First-principles data

| formula | symmetry | system | theory | remark | result |
|---|---|---|---|---|---|
| ordered AlAs0.5Sb0.5 | P-4m2 | - | PET-OMat-S (machine-learned potential) | without LO-TO splitting | ω_max(Γ) 353 cm^-1 |
| HfRu2IrO8 | C2/m | +2.4% uniaxial strain parallel to [100] | SCAN | - | density of electronic states g(E) within roughly 0.4 eV on either side of the Fermi level 0.590 states/eV per atom |
| AsCoO3 | P4mm | at 5 GPa | PBE+rVV10L+U | - | volume per atom 10.1 A^3/atom |
| ordered Mg1.5Cd0.5CuTe3 | Pm | - | PBE | - | average Cu-site bond length (4 nearest neighbors) 2.640 Å |
| SnAsGe2 | Pmm2 | under 8 GPa pressure | PET-OMAD-S (machine-learned potential) | - | volume per atom 19.0 A^3/atom |
| YSc2InN4 | I-4m2 | -2% (001) biaxial strain | MACE-MPA-0+D3(BJ) (machine-learned potential) | - | volume per atom 12.1 A^3/atom |
| MgZnSnO4 | Imma | +2.4% biaxial strain in (001), no Poisson relaxation | rigid-ion Morse (force field) | - | elastic strain energy 12.07 meV atom⁻¹; average in-plane stress (tensile positive) 6.654 GPa |
| MnCoS2 | R-3m | same cell size and shape as FeCoS2 | PBEsol | - | density of electronic states g(E) within roughly 0.2 eV on either side of the Fermi level 0.772 states/eV per atom; ⟨v_F⟩ 3.071 10⁵ m/s; spin polarization near E_F -40.08 %; maximum site-projected spin moment 3.591 μB |